Simulation summary

| Formula | Theory | Remark | Common logarithm of an upper bound on the second-order rate coefficient in cm³ molecule⁻¹ s⁻¹ at 100 °C in the infinite-pressure limit | Common logarithm of an upper bound on the second-order rate coefficient in cm³ molecule⁻¹ s⁻¹ at 200 °C in the infinite-pressure limit | Common logarithm of an upper bound on the second-order rate coefficient in cm³ molecule⁻¹ s⁻¹ at 300 °C in the infinite-pressure limit | Common logarithm of an upper bound on the second-order rate coefficient in cm³ molecule⁻¹ s⁻¹ at 400 °C in the infinite-pressure limit |
|---|---|---|---|---|---|---|
| gas-phase proton-transfer reaction Rh(CH₃O)Cl₂ + CH₃OH → Rh(CH₃O)₂Cl + HCl | collision-limit rate theory on PW6B95-D3(BJ)//ωB97X-D3(BJ) | the same calculation in ωB97M-V missed its lab check on rates; no saddle was found, and the real rate may be far lower | -15.0 | -14.0 | -13.4 | -12.9 |
| gas-phase proton-transfer reaction NiHCl + H₂ → NiH₂ + HCl | collision-limit rate theory on PBE0-D3(BJ)//ωB97X-D3(BJ) | the same calculation in ωB97M-V missed its lab check on rates; no saddle was found, and the real rate may be far lower; a ground state's spin is unsure; one step's saddle wasn't found in DFT | -27.9 | -23.8 | -21.1 | -19.3 |